crystal	symmetry	system	theory	remark	result
the second transition state in the aqueous cleavage of the Zr-N bond of Zr(OH)3-NHZr(OH)3 (a cluster model of the oxidised surface of a nitride of Zr) by H2O2 (keeping its O-O bond)	-	3 further explicit waters, etchant at 1 mol/L, a path on which the metal first binds the new group; at this point: H transfer	ωB97M-V/SMD//B3LYP-D4	-	Zr-N Wiberg bond order (bond to the leaving group) 0.42; intrinsic atomic orbital charge on the central Zr 1.70 e; intrinsic atomic orbital charge on the leaving N -0.97 e
(110) surface of tungsten carrying 5.3 Cl per nm² on the terrace	-	etch step *WOCl2 + *Cl → WOCl3(g) (the W is an adatom, and takes Cl from the terrace), simulation cell with a 1.13 nm² cross-section parallel to the surface	RPBE//r2SCAN+rVV10	not checked against measurements; a higher saddle may lie on the way; the saddle may be that of another motion	activation barrier 0.34 eV; reverse barrier (from the adsorbed products) 0.36 eV
theta-aluminum oxide	C2/m, No. 12	N dopant on an O site paired with a Hf dopant on an Al site (N(O)–Hf(Al)), charge state -1, S = 1/2, at the Al site coordinated by 6 O (average distance 1.93 Å) and the O site coordinated by 4 Al (average distance 1.93 Å), approximately Cs symmetry	HSE06	-	net spin on all the Al atoms 0.28 electrons; net spin on all the Hf atoms 0.37 electrons; net spin on all the N atoms 0.00 electrons; net spin on all the O atoms 0.36 electrons
monoclinic (P21/c) HfO2 with Er on 6.25% of the cation sites and compensating vacancies on 1.56% of the O sites	-	clamped to the polar phase's (111) plane at 0% biaxial strain, in its own lowest orientation, one quasi-random Hf30Er2O63 cell	r2SCAN+rVV10	not checked against measurements; the monoclinic phase is strongly distorted	energy relative to the polar Pca21 film 43.1 meV per formula unit
hydroxylated (101) face of α-cristobalite SiO2 with 4.9 OH nm⁻² present as single silanols	-	band of the Si-O stretch of O bonded to Ru and Si (one mode per cell) at the reacting site before the step O-Ru(C5H5)* + H2O + H2O → O-Ru(OH)* + CpH + H2O (earlier: RuCp2 binds at O-H and loses Cp as CpH), cell covering 1.6 square nanometres	PBEsol	not checked against measurements	infrared intensity (per cell, field normal to the surface) 180 km/mol
N-covered Mo(211) at a coverage of 1.0 N atoms/nm², starting from the clean surface	-	reaction N(g) → N(surface), simulation cell with a 0.97 nm² cross-section parallel to the surface	r2SCAN+rVV10	this method missed its lab check; r2SCAN+rVV10's magnetism here may be an artefact	mean reaction energy (from zero up to this coverage) -6.33 eV
Si0.5Ge0.5(100), with OH on each dimer's Si and H on its Ge, on alternate sides of the row	-	etch step (*Ge)2(*GeH)Si(OH) + HF(g) + HF(g) → (*Ge)(*GeH)SiF(OH) + *GeH + HF(g) (HF breaking the Si-Ge back bond, with a second HF as the proton's relay), at the Si that starts bonded to O at 1.66, Ge at 2.39, Ge at 2.39 and Ge at 2.46 Å, whose 2.39 Å bond breaks, 1.22 nm² cell	r2SCAN+rVV10	one random arrangement of the alloy	length of the new Si-F bond in the product 1.61 Å; length of the new Ge-H bond in the product 1.54 Å
amorphous In-Ga-Zn-O (In:Ga:Zn = 2:1:2)	-	Zn atom (bonded to 4 O at 1.95 to 2.07 Å), pristine, quenched model 6	r2SCAN with semicore states	such values missed their lab check; a learned potential made the glass	quadrupole coupling C_Q of ⁶⁷Zn 14.1 MHz
reaction Ir(cyclo[CCHCHCHCH])* → Ir* + cyclo[CCHCHCHCH]* on Si-terminated IrSi(011) (axes b < a < c) precovered with 15.3 Si per nm²	-	1.57 nm² of surface per periodic cell	harmonic transition-state theory on RPBE//rev-vdW-DF2	the surface itself rearranges; an adsorbed state may be short-lived; the saddle has no imaginary mode on a rigid slab; the layer is metastable	log10 of the backward rate constant in s⁻¹ (300 °C, per site at unit coverages) -1.1
reaction NiCp(NO)* → Ni(NO)* + (Cp)* on Ni-terminated δ-Ni2Si(100) (axes b < a < c) precovered with 3.8 Cl per nm²	-	1.05 nm² of surface per periodic cell	rev-vdW-DF2	the barrier may be too high, as the path starts above the reactants' lowest state; the layer rearranges into a higher form than its reference, and a lower one may exist	Ni-C distance in the transition state (breaking bond) 2.67 Å; magnitude of the transition state's imaginary frequency (rigid slab) 168 cm-1; net Bader charge on the adsorbate in the transition state -0.10 e; zero-point correction to the forward barrier -0.03 eV
amorphous In-Ga-Zn oxide (In:Ga:Zn = 1:1:2)	-	O atom (bonded to 1 Ga and 3 Zn; 3.55 Å from the defect) at an O vacancy holding one H (charge -1; as H on metal; the missing O was bonded to 1 Ga and 2 Zn; nearest metals Zn at 1.6 Å, Ga at 1.7 Å, Zn at 2.1 Å, Zn at 3.2 Å and Ga at 3.3 Å)	r2SCAN	not checked against measurements; a learned potential made the glass; it may ionize in a larger cell; metals trap two of the electrons, and in HSE06 such forms are almost never as stable as charge +1; without the cell's charged background, about 0.2 eV higher per unit of positive charge; with the core hole its sign may differ	initial-state O 1s binding-energy shift (relative to its element's mean in the defect-free film) 0.15 eV; initial-state O 1s binding-energy shift (relative to the same atom without the defect) -0.02 eV
m-phase ZrO2 (P21/c) containing strontium at 6.25% and tungsten at 6.25% of all cations	-	zero pressure, one Zr28Sr2W2O64 SQS	r2SCAN	not checked against measurements	energy relative to the polar Pca21 phase -30.3 meV per formula unit
ordered Hf0.5Zr0.5O2	Pc, No. 7	Sr dopant on a Hf site paired with a N dopant on an O site (Sr(Hf)–N(O)), polar orthorhombic phase, Hf and Zr in alternate (001) planes, charge 0, spin 1/2, on the O site with 2 Hf and 1 Zr at a mean 2.11 Å, about C1 symmetry, nucleus: Zr with 6 O at 1.99 to 2.26 Å and 1 N at 2.19 Å, 2.19 Å from the atom with the most spin	r2SCAN on HSE06 geometries	the isotropic part is numerically unsure by about 3 MHz; the isotropic part lacks core polarization; in a test radical the isotropic part was over 25% off the all-electron value	isotropic ⁹¹Zr hyperfine coupling a 9.27 MHz
adsorbed Si2Cl6 on the Si-terminated CoSi2(111) slab with a preadsorbed acac coverage of 3.4 nm⁻²	-	1.49 nm² cell, acac: acetylacetonate	RPBE//rev-vdW-DF2	the same calculation in rev-vdW-DF2 missed its lab check on clean surfaces; the surface itself rearranges; the layer rearranges into a lower form than its reference; the layer has a lower arrangement that the search missed; the clean surface's cell may differ in width	change in adsorption energy from the clean surface (positive if weaker) -0.11 eV
(Sr,Mo)-codoped HfO2 in the non-polar Pbcn phase, with Sr on 6.25% and Mo on 6.25% of cation sites	-	zero pressure, one Hf28Sr2Mo2O64 SQS	r2SCAN+rVV10	not checked against measurements	energy relative to the polar Pca21 phase 34.4 meV per formula unit
SiH3SiH2* dissociation into SiH3* and SiH2* on the Si/Ti-terminated Ti5Si3(0001) surface	-	-	rev-vdW-DF2	not checked against measurements; the program warned about an electronic state	reaction energy (each species adsorbed separately) -0.99 eV
zinc-blende ZnS	F-43m	Mg on Zn's site, with the pure elements as reservoirs	rev-vdW-DF2 with HSE06 band edges	not checked against measurements	formation energy with Fermi level in mid gap -1.18 eV; most stable charge with Fermi level in mid gap 0.00 e
amorphous Ga2O3	-	Ga atom (neighbours O at 1.79, 1.88 and 1.88 Å; H at 1.62 Å; nearest metal Ga at 3.09 Å; 1.62 Å from the defect) at an O vacancy holding one H (charge +1; as H on metal; the missing O was bonded to 3 Ga; nearest metals Ga at 1.9 Å, Ga at 2.0 Å, Ga at 2.4 Å, Ga at 2.8 Å and Ga at 3.6 Å)	LAK ΔSCF on r2SCAN geometries	not checked against measurements; a learned potential made the glass; without the cell's charged background, about 0.2 eV higher per unit of positive charge	core-level Ga 2p binding-energy shift (relative to its element's mean in the defect-free film) 0.11 eV
near-interfacial V_O in an amorphous La2O3/HfO2 bilayer, both layers amorphous	-	site in the amorphous HfO2 film, 0.4 Å off interface 2, bonds to 3 hafnium and 1 lanthanum	r2SCAN	one site in one model; not converged with the cell's size; a lower structure may be missing; the same calculation in HSE06 missed its lab check	effective correlation energy U (charge +1) -0.31 eV
aqueous SiF3-OSiH3 + H3PO4 reaction (Si–O cleavage, SiO2 cluster model)	-	extra explicit waters: 2, etchant: 1 M, mechanism: associative	ωB97M-V/C-PCM//B3LYP-D4	this method missed its lab check	Gibbs energy of the fourth intermediate relative to the separated reactants (adduct, 25 °C) 41.9 kJ/mol; Gibbs energy of the fifth transition state relative to the separated reactants (Si-O breaks, 25 °C) 61.3 kJ/mol; Gibbs energy of the product complex relative to the separated reactants (25 °C) 39.5 kJ/mol
4-atom Mo cluster on the bare IrO2(110) surface	-	most favorable adsorption geometry found, cluster unreacted with the surface	PBEsol	the same calculation in r2SCAN+rVV10 missed its lab check; may include a change of the surface itself; rests on an intact structure that is metastable against reacting with the surface; the thin slab distorts	binding energy per atom against isolated adatoms (positive if bound) 0.61 eV; energy to detach one atom as an isolated adatom 0.80 eV; energy per atom relative to the bulk metal 0.86 eV; binding energy per atom against free atoms (positive if bound) 6.26 eV; energy to split into adsorbed clusters of 2 and 2 atoms -0.11 eV
bare Al(111) surface	-	ordered monolayer of the thiol C7H8S (R-SH → RS* + ½ H2, R = benzyl), packing density 4.84 molecules/nm², 2 per supercell	rev-vdW-DF2	-	mean number of bonds to the surface 2 per molecule; mean bond length from the molecule's S to the surface's Al 2.46 Å
molybdenum phosphide (MoP)	P-6m2, No. 187	chlorine trapped by the molybdenum vacancy, Cl coordinated by 2 Mo and 6 P, vacancy formation energy included, Cl from HCl releasing H2, removed Mo referenced to elemental Mo	r2SCAN	not checked against measurements	solution energy (without zero-point energy) 6.09 eV; solution energy (with zero-point energy) 6.10 eV
Si2N2O	Cmc21	cleavage on the (100) plane, sinoite structure, axes c < b < a, a cut that shares one atomic plane's atoms between the two sides, with O outermost on both sides	PBEsol on rescaled r2SCAN geometries	not checked against measurements; may be of another magnetic state; may depend on the slab's thickness; the clean faces are a reconstruction, which may need heat to form; the slab may have begun to change phase, so it may depend on the thickness	relaxed work of separation (both faces together, in the 1×1 cell) 4.08 J/m²
Hf0.5Zr0.5O2:Al,Cl (Pbcn, Al cation fraction 6.25%, Cl anion fraction 3.12%)	-	zero pressure, one Hf15Zr15Al2O62Cl2 SQS	r2SCAN+rVV10	not checked against measurements	energy relative to the polar Pca21 phase 38.8 meV per formula unit
short-circuited Ni(001)/Hf0.5Zr0.5O2(100)/Ni(001) capacitor with a tetragonal (P42/nmc) film	-	8 cation planes thick, ordered alloy, clamped to the polar phase's lattice, pseudocubic indices, fourfold axis in the plane along the polar phase's long axis, fcc Ni strained to fit the film, abrupt single-domain model	LDA on r2SCAN+rVV10 geometries	the same calculation in HSE06 missed its lab check	electron barrier (mean of both interfaces) 1.02 eV; hole barrier (mean of both interfaces) 3.19 eV
clean Ru(0001) surface	-	C atom (bonded to 3 H and N; one of 3 alike) of intact adsorbed AlH3(NMe3), adsorbed at an areal density of 0.99/nm²	r2SCAN ΔSCF on r2SCAN+rVV10 geometries	not checked against measurements	initial-state part of the C 1s shift (relative to C bonded to 3 H and N in gaseous AlH3(NMe3), after adding the adsorbate-free surface's work function) 2.03 eV
CFO adsorbate on Ir(100)	-	-	rev-vdW-DF2	-	net Bader charge on the adsorbate -0.37 e; work function change on adsorption (one adsorbate per 1.19 nm²) 0.10 eV; highest harmonic wavenumber of the adsorbate 1409 cm-1
HfO2(-111) (monoclinic, hydroxylated, terminal OH 2.3/nm², bridging OH 2.3/nm²)	-	loss peak (mostly the O-H stretch of hydrogen-bonded OH bonded to two Hf) in the infrared difference spectrum (after less before, reacting groups only, field normal to the surface, 20 cm-1 line width) of the step O-H* + Si2Cl6 → O-Si(SiCl3)Cl2* + HCl (SiCl3 = trichlorosilyl), cell covering 1.3 square nanometres	r2SCAN+rVV10	such values missed their lab check in r2SCAN+rVV10; the product may have lower forms	harmonic wavenumber 3110 cm-1
chromium adatom on graphene	-	-	rev-vdW-DF2	the same calculation in r2SCAN+rVV10 missed its lab check on barriers	hopping diffusion barrier in the easiest direction 0.006 eV
bare rutile TiO2(110)	-	ordered monolayer of the amine C10H6F17N (R-NH2 → RNH2*, R = 1H,1H,2H,2H-perfluorodecyl), packing density 2.61 molecules/nm², 1 per supercell	optB88-vdW on rev-vdW-DF2 geometries	not checked against measurements; sensitive to the slab's thickness	reaction energy per molecule (from the uncoated surface and the gas, negative if favourable) -2.61 eV
missing As atom near the Al2O3/GaAs(001) interface, As-terminated on the GaAs side	-	9.4 Å into the GaAs from interface 1, the upper As-terminated (001) face of GaAs against Al2O3, at a site bonded to 4 Ga	TASK	one site in one model; a metastable level in HSE06; the same calculation in HSE06 missed its lab check	transition level above valence band of GaAs (+1/0) 0.63 eV; transition level above valence band of GaAs (0/-1) 0.33 eV